When a NbP(110) slab [I41md, tetragonal] (film thickness 5.9 Å) is calculated with LDA (remark: doubtful: it includes the strain energy of another functional's geometry), the surface formation energy is 2.61 J/m^2. We ran PET-MAD-S 1.6+D3(BJ) (machine-learned potential) on ordered AlAs0.25P0.75 [P-43m, cubic] and found that its volume is 20.8 Å^3/atom. We ran PBEsol+D3(BJ) on the (311) surface of alpha-Sn [Fd-3m] (10.0 Å film, hydrogen-capped) and found that its ionization potential is 4.83 eV. When Ga5CoY [P4/mmm, tetragonal] is calculated with GGA-PBE, the a-axis lattice constant is 4.229 Å and the cell length c is 6.843 Å. Experimentally, Ga5CoY (P4/mmm) has a = 4.218, c = 6.805 Å (HoCoGa5 type). When a neutral vacancy on the Ti sublattice in HfTi2CN2 [P-3m1, trigonal] (pure-element reservoirs, 24-atom supercell) is calculated with MACE-MPA-0 (machine-learned potential), the E_form is 4.88 eV. When AlGa3Ni2La2 [Cmmm, orthorhombic] is calculated with MACE-MPA-0 (machine-learned potential), the Hill shear modulus is 40.77 GPa and the VRH Young's modulus is 103.6 GPa. We ran MS2 on Al5PAs4 [R3m] and found that its electron effective mass is 0.33 m₀. We ran GGA-PBE on a cubic InN(110) slab (film thickness 3.6 Å) and found that its surface formation energy is 1.05 J/m^2. We ran GGA-PBEsol on Na2Cd3Se2S2 [Cmm2] and found that its ρ_calc is 4.289 g/cc, its nearest-neighbor distance averaged over all atoms is 2.620 Å, its a-axis lattice constant is 8.594 Å, its lattice constant b is 8.848 Å, its cell length c is 6.163 Å and its average nearest-neighbor distance around S (CN = 5) is 2.613 Å. When Y2Sc3Al2InN8 [Pmm2] is calculated with GGA-PBE, the average nearest-neighbor distance around Al (CN = 6) is 2.208 Å. When a neutral vacancy on the Al sublattice in AlScO3 [R3c, rhombohedral] (pure-element reservoirs, 40-atom supercell) is calculated with MACE-MPA-0+D3(BJ) (machine-learned potential), the E_form is 12.23 eV. We ran PBEsol+D3(BJ) on a SnCuInAg(100) slab [Pmn21, orthorhombic] (film thickness 6.2 Å) and found that its work function Φ is 4.21 eV. We ran PBE+rVV10L on the (100) surface of D022 VPd3 [I4/mmm] (3.8 Å film) and found that its work function Φ is 4.94 eV. We ran mBJ on a Si atom occupying an Al lattice site (site 1 of 3) in ordered Ga0.5Al1.5O3 [R3, rhombohedral] (x_Si = 16.7%) (remark: doubtful) and found that its net spin magnetic moment per cell is 1 μB. When an ordered In0.25Al0.75As(100) slab [I4/mmm, tetragonal] (film thickness 13.4 Å) is calculated with LDA, the N(E) within ~0.2 eV of EF is 0.533 states/eV per atom. We ran GGA-PBE on a ZnBiHf(110) slab [P4/mmm, tetragonal] (film thickness 4.6 Å) (remark: doubtful: it includes the strain energy of another functional's geometry) and found that its surface formation energy is 0.78 J/m^2.